formula; symmetry; method; result
Ba3Zr2O6; I4/mmm, No. 139; DFT-r2SCAN; "nearest neighbours (Zr–O) 2.08 Å; nearest neighbours (Ba–O) 2.65 Å"
NaZr2TiF11; C2/m, No. 12; r2SCAN+U; Curie Weiss temperature -0.046 K
Sr2In2Al; C2/m, No. 12; DFT-r2SCAN; "colour CIELAB (L*) 79; colour CIELAB (a*) -3; colour CIELAB (b*) -1; colour CIELAB (C*) 3"
LaFeSiN; P4/nmm, No. 129; DFT-r2SCAN; "interband ε2 (0.5 eV) 23; interband ε2 (0.75 eV) 13; interband ε2 (1 eV) 9.4; interband ε2 (1.25 eV) 8.8; interband ε2 (1.5 eV) 9.6; interband ε2 (2 eV) 10"